Simulation summary

rhombohedral SiGe in R3m, ε_biax = -1% in the (11-20) plane by DFT (PBEsol) => strain perpendicular to the (11-20) plane 0.510 %
trigonal TiO2 (titania) in P3221, ε_biax = +1.2% in the (11-20) plane by DFT (PBEsol) => strain perpendicular to the (11-20) plane -1.560 %
hexagonal Fe7Ge4 in P-6m2, ε_biax = -1% in the (11-20) plane by DFT (PBE) => strain perpendicular to the (11-20) plane 0.823 %
hexagonal Mo2WN3 in P-6m2, ε_biax = -2% in the (11-20) plane by DFT (r2SCAN) => strain perpendicular to the (11-20) plane 1.573 %
trigonal GaInAs2 in P3m1, ε_biax = +1.5% in the (11-20) plane by DFT (r2SCAN) => strain perpendicular to the (11-20) plane -0.885 %
trigonal Zn3MgO4 in P3m1, ε_biax = +1.2% in the (11-20) plane by DFT (PBEsol) => strain perpendicular to the (11-20) plane -1.272 %
zirconium thallium carbide MAX phase, ε_biax = -1.5% in the (11-20) plane by DFT (PBEsol) => strain perpendicular to the (11-20) plane 0.814 %
nitratine (NaNO3) in R-3c, -0.75% biaxial strain in the (11-20) plane by DFT (PBE) => strain perpendicular to the (11-20) plane 0.484 %
MgZnTe2 in P3m1, +4.5% biaxial strain in the (11-20) plane by DFT (PBEsol) => strain perpendicular to the (11-20) plane -3.271 %
4H-carborundum, ε_biax = +0.8% in the (11-20) plane by DFT (PBEsol) => strain perpendicular to the (11-20) plane -0.269 %
Zn2STe in P3m1, -2.25% biaxial strain in the (11-20) plane by DFT (PBEsol) => strain perpendicular to the (11-20) plane 2.070 %
wurtzite magnesium telluride in P63mc, ε_biax = +1.6% in the (11-20) plane by DFT (PBE) => strain perpendicular to the (11-20) plane -1.476 %